Computed values

With r2SCAN, we obtain for CsClF₂ in R3̄m, no. 166 a cell volume per atom of 21.9 Å³/atom. With HSE06+D3, we obtain for GeSbS in Pnna, no. 52 a theoretical direct band gap of 1.86 eV, a volumetric mass density of 4.66 g cm⁻³ and a decomposition energy ΔE_d (compound minus competing phases) of 54 meV atom⁻¹. Calculations on the VB₃(111) surface in C2/m, no. 12 with r2SCAN yield a workfunction of 4.86 eV. With r2SCAN+rVV10, we obtain for the Sn₂MgTe₃(112̄2) surface in P3̄m1, no. 164 a specific surface energy of 0.41 J m⁻². Calculations on GaRbO₂ in Pbca, no. 61 (temperature: 300) with Boltzmann equation in r2SCAN+rVV10 yield an average lattice thermal conductivity at 300 K from the Boltzmann transport equation with r2SCAN of 1.29 W m⁻¹ K⁻¹, a mean relative phonon linewidth at 300 K (dispersion-corrected r2SCAN) of 4.8 % and a relative coherence contribution to the lattice thermal conductivity at 300 K (dispersion-corrected r2SCAN) of 49 %. With Boltzmann transport at a constant relaxation time (r2SCAN's bands fitted to HSE06's, without spin-orbit coupling), we obtain for Te₈Se in C2, no. 5 (temperature: 300, bands: hse06, doping: 18) a thermoelectric power from the band structure alone at an electron density of 10¹⁸ cm⁻³ and 300 K of -321 μV K⁻¹, an n-type conductivity effective mass (10¹⁸ cm⁻³, 300 K) of 0.17 m₀, a complexity factor N_v*K* at 300 K for electron doping of 10¹⁸ cm⁻³ of 1.8, a peak thermoelectric power factor (PF) for electrons at 300 K with a constant relaxation time of 10 fs of 3.2 μW/(cm K²), a maximum n-type power factor along the best axis at 300 K (τ = 10 fs) of 4.8 μW/(cm K²) and a ratio of the maximum n-type power factor along the best axis to the worst-axis power factor at the same carrier concentration and 300 K of 2.0. Calculations on Pb₃TlCa₄ in P4/mmm, no. 123 with r2SCAN yield a theoretical VBM–CBM gap of 0.00 eV. Calculations on Sc₂CN in R3̄m, no. 166 with r2SCAN (remark: the magnetic order is undecided) yield a magnetization M of 0.08 Bohr magnetons per atom. Calculations on CuBiTe₂ in R3m, no. 160 (temperature: 300, bands: hse06) with derived from Boltzmann transport at a constant relaxation time (r2SCAN's bands fitted to HSE06's, with spin-orbit coupling), and from Boltzmann transport with scattering in proportion to the density of states (r2SCAN's bands fitted to HSE06's, with spin-orbit coupling) yield an undoped Seebeck coefficient at 300 K on which both scattering models agree of -60 μV K⁻¹. Calculations on B₂AsP in I4̄2d, no. 122 (temperature: 300) with Boltzmann equation in r2SCAN yield an isotropic average of the lattice thermal conductivity at 300 K at the r2SCAN level of 258.6 W m⁻¹ K⁻¹, a smallest eigenvalue of the κ_L tensor at 300 K (r2SCAN-BTE) of 257.09 W m⁻¹ K⁻¹, a lattice thermal conductivity anisotropy ratio κ_max/κ_min at 300 K (BTE, r2SCAN) of 1.02, a ⟨Γ/ω⟩ (phonon BTE, r2SCAN, 300 K) of 0.12 % and an off-diagonal fraction κ_OD/κ_L at 300 K (BTE, r2SCAN) of 0.09 %. Calculations on calcium zirconium sulfide in Pnma, no. 62 with HSE06+D3 yield a theoretical VBM–CBM gap of 1.18 eV. Calculations on ZrIn₃Na₂Te₆ in R3̄m, no. 166 with r2SCAN+rVV10 yield a volumetric mass density of 5.92 g cm⁻³, a decomposition energy ΔE_d (compound minus competing phases) of 47 meV atom⁻¹, an atomisation energy per atom of 3.34 eV atom⁻¹ and a N(E_F) of 0.29 per eV per atom. Calculations on the Ag₂Na(100) surface in Fd3̄m, no. 227 with r2SCAN yield a workfunction of 3.45 eV. Calculations on Te₂SO₇ in Pmn2₁, no. 31 with r2SCAN yield an ε_s of 14.7. With r2SCAN+rVV10, we obtain for GeSiTe₃ in P3̄, no. 147 a volumetric mass density of 4.80 g cm⁻³, a decomposition energy ΔE_d (compound minus competing phases) of 28 meV atom⁻¹ and an atomisation energy per atom of 3.33 eV atom⁻¹. Calculations on nickel tungstate in P2/c, no. 13 with HSE06 yield a thermal-conductivity-weighted median phonon mean free path at 300 K from HSE06 BTE calculations of 30.4 nm, a 4ph share of the total scattering rate of heat-carrying phonons at 300 K (HSE06 phonon BTE) of 3.8 % and a relative increase in HSE06 κ_ph at T = 300 K with all elements monoisotopic of 0.8 %. Calculations on LiTaCo2 in Fm-3m (double counting: fixed, bands: r2scan, kelvin: 600) with r2SCAN+DMFT at 600 K with a fixed double counting, paramagnetic, with an assumed rate for phonons (remark: with mostly assumed scattering) yield a DMFT resistivity at 600 K of 66 μΩ cm and a DMFT Seebeck coefficient at 600 K of -2 μV K⁻¹. With HSE06, we obtain for CdLi₂Te₂ in P3m1, no. 156 a theoretical direct band gap of 1.95 eV. With r2SCAN+rVV10, we obtain for W₃NaTe₃ in P6₃/m, no. 176 a cell volume per atom of 24.6 Å³/atom. With r2SCAN, we obtain for BiTe4I in P3m1 a cell volume per atom of 38.1 Å³/atom. Calculations on indium sulfide in P3₁12, no. 151 (temperature: 300) with r2SCAN yield a lattice contribution to the c-axis thermal conductivity at 300 K from Boltzmann transport theory at the r2SCAN level of 0.79 W m⁻¹ K⁻¹. Calculations on BiRbCs₂Te₃ in P2₁3, no. 198 with r2SCAN+rVV10 yield a magnetization M of 0.00 Bohr magnetons per atom. With r2SCAN, we obtain for TaTi₂Sc₇N₁₀ in P6₃/mmc, no. 194 a cell volume per atom of 10.8 Å³/atom. Calculations on Ti₃Si in I4̄, no. 82 with r2SCAN yield a volumetric mass density of 4.38 g cm⁻³, an atomisation energy per atom of 5.19 eV atom⁻¹ and a N(E_F) of 0.897 per eV per atom. Calculations on GaIn₂GeS₃ in P3̄m1, no. 164 with HSE06+D3 yield a cell volume per atom of 23.6 Å³/atom. Calculations on Pt₂Co in I4/mmm, no. 139 (double counting: fixed, bands: r2scan, kelvin: 600) with r2SCAN+DMFT at 600 K with a fixed double counting, paramagnetic, with an assumed rate for phonons yield a DMFT resistivity at 600 K of 30 μΩ cm. Calculations on Ir₃LiO₈ in Cmmm, no. 65 with r2SCAN yield an elastic shear modulus of 90 GPa and a modulus of elasticity of 234 GPa. Calculations on Cu2Ti3Nb2O12 in C2 with HSE06, of the electrons alone, at long wavelengths yield a birefringence Δn of 0.100 and a refractive index of 2.125. Calculations on AlGa₂Ni₃ in P6/mmm, no. 191 with r2SCAN yield a formation enthalpy of -0.43 eV atom⁻¹. With r2SCAN, we obtain for silicon phosphide in Cm, no. 8 a magnetization M of 0.00 Bohr magnetons per atom. Calculations on MnV2F6 in C2/m with r2SCAN+U yield an elastic shear modulus of 21 GPa and a modulus of elasticity of 56 GPa. With r2SCAN+U, we obtain for CuTlO in Pnma, no. 62 a magnetization M of 0.00 Bohr magnetons per atom.